DFT results

1. Ta6 cluster adsorbed on the bare TiN(111) surface with Ti termination, minimum-energy configuration found, non-reacted with the surface: GGA-PBEsol (remark: the same calculation in r2SCAN+rVV10 missed its lab check; a larger cell may hold a lower, longer shape; the slab's magnetism may be an artefact) E_f/atom, referenced to the bulk metal 0.96 eV, energy released per atom on forming the adsorbed cluster from free gas-phase atoms (positive if exothermic) 7.97 eV, E_4 + E_2 − E_N (adsorbed clusters, N the total number of atoms) 1.61 eV, E_3 + E_3 − E_N (adsorbed clusters, N the total number of atoms) 1.74 eV